Q: What does r2SCAN+rVV10 give for Ba2BiGe2 in No. 65?
A: The volume is 31.6 Å³ per atom.

Q: What does DFT (r2SCAN) give for CoFe2Zr3 in No. 65?
A: The volume is 16.4 Å³ per atom.

Q: What does DFT (r2SCAN) give for Li3P11 in No. 8?
A: The volume is 20.8 Å³ per atom.

Task: estimate the r2SCAN+rVV10 result for AgF9O2W2 in No. 13.
Answer: volume 13.2 Å³ per atom

Task: estimate the r2SCAN+rVV10 result for Ba4Pt2Bi5 in P2/m.
Answer: volume 34.2 Å³ per atom

Task: estimate the DFT (r2SCAN) result for ordered Mg0.5Zn0.5Pt in No. 123.
Answer: volume 14.7 Å³ per atom

Q: What does DFT (r2SCAN) give for GaPd4Si3Sr2 in No. 115?
A: The volume is 18.8 Å³ per atom.

Task: estimate the DFT (r2SCAN) result for BaIr2AsP in I4mm.
Answer: volume 20.8 Å³ per atom